DFT results

A N antisite on the Si site (N_Si) in beta-Si3N4 (#176) (total magnetization (μB): 1 for q = +2, 0 for q = +1) was studied in r2SCAN (remark: one charge would lose its carrier to a band; this method missed its lab check), where its transition level above valence band (+2/+1) equals -0.01 eV and its transition level below conduction band (+2/+1) equals 4.99 eV. perovskite-phase BaZrO3 ((110) film at -2% biaxial strain, space group Imma, pseudocubic axes a ≤ b) was studied in PBEsol on r²SCAN+rVV10 geometries (remark: not checked against measurements), where its mean Born effective charge of O along a equals -2.94 e, its mean Born effective charge of O along b equals -2.94 e and its mean Born effective charge of O along c equals -2.97 e. Within CCSD(T)//ωB97X-D3(BJ), the gas-phase dissociative ionization e⁻ + Al(O)Me → AlMe + O⁺ + 2 e⁻ (remark: not checked against measurements) is found to have a thermochemical threshold energy at 0 K of 18.70 eV. An In atom (bonded to 6 O at 2.10 to 2.31 Å) in a-In-Ga-O (cation ratio In:Ga = 3:1) (undefected host, quenched structure no. 1) was studied in HSE06 on r²SCAN geometries (remark: such values missed their lab check, which had only other elements; a learned potential made the glass), where its quadrupole coupling C_Q of ¹¹⁵In equals -182 MHz. Au on Ge's site in GeSi3 (P-4m2) (an ordered alloy) was studied in HSE06 (remark: this method missed its lab check on levels), where its zero phonon line (hole capture at charge -1) equals 0.55 eV, its relaxation energy (hole capture at charge -1) equals 0.13 eV, its mean phonon energy (hole capture at charge -1) equals 31 meV, its lower bound on the Huang Rhys factor (hole capture at charge -1) equals 4.0, its classical barrier to nonradiative capture (hole capture at charge -1) equals 0.35 eV and its emission peak if radiative (hole capture at charge -1) equals 0.42 eV. atomic titanium adsorbed as a layer on Si/Ti-terminated Ti5Si3(0001) (slab area 1.44 × 10⁻¹⁴ cm² per cell) was studied in rev-vdW-DF2 (remark: not checked against measurements; lies above a mixture of thinner and denser layers in rev-vdW-DF2; the program warned about an electronic state), where its mean formation energy per adsorbate (12.5 per nm², against Ti(s)) equals 0.07 eV. Within ωB97M-V//ωB97X-D3(BJ), the gas-phase dissociation CoCp(NH3)⁻ (in loosely held pieces) → Co(NH3) + Cp⁻ (remark: not checked against measurements; a structure keeps a stray imaginary mode; a ground state's spin is unsure; the ion is at best metastable; a dipole-bound anion wouldn't show in this basis) is found to have a dissociation energy at 0 K of 1.21 eV. AlCl3 adsorbed on hydroxylated α-Al2O3(1-102), with 4.1 terminal OH and 4.1 bridging OH per nm² (coverage 0.82 per nm², intact) was studied in r²SCAN+rVV10 (remark: not checked against measurements; partly dissociated, with a bond stretched by over 18%; a bond of the surface opens), where its adsorption energy (against half a free Al2Cl6 molecule) equals -2.75 eV. freestanding monolayer 2H-MoTe2 with CO at the Te site was studied in r²SCAN+rVV10 (remark: not checked against measurements), where its formation energy when neutral (from graphite, O2 gas and solid Te) equals 0.19 eV. the loss of one Cl atom from adsorbed Al(CH3)3Cl to the Mo(111) surface, leaving Al(CH3)3* and Cl* was studied in rev-vdW-DF2 (remark: this method puts whole depositions too far uphill), where its reaction energy (each species adsorbed separately) equals -1.60 eV. Within r2SCAN, Mg on Ga's site with added H near the interface of amorphous SiO2 on amorphous InGaZnO4 (model 2) (3.9 Å into the amorphous InGaZnO4 from interface 1) (remark: one site in one model; shallow levels aren't counted) is found to have a stable charge with the Fermi level at the VBM of amorphous InGaZnO4 of 2 e and a stable charge with the Fermi level at the CBM of amorphous InGaZnO4 of 0.00 e. Within harmonic transition-state theory on r²SCAN+rVV10//rev-vdW-DF2, the elementary step TiI2(ads) + H(ads) → TiI(ads) + HI(ads) on the Al-terminated (110) surface of Al3Ti (remark: the same calculation in rev-vdW-DF2 missed its lab check on barriers; only an estimate, as no saddle converged) is found to have a log10 of the forward rate constant in s⁻¹ (200 °C, per site at unit coverages) of -8.8, a log10 of the forward rate constant in s⁻¹ (300 °C, per site at unit coverages) of -5.0, a log10 of the forward rate constant in s⁻¹ (400 °C, per site at unit coverages) of -2.3 and a log10 of the backward rate constant in s⁻¹ (300 °C, per site at unit coverages) of 12.0.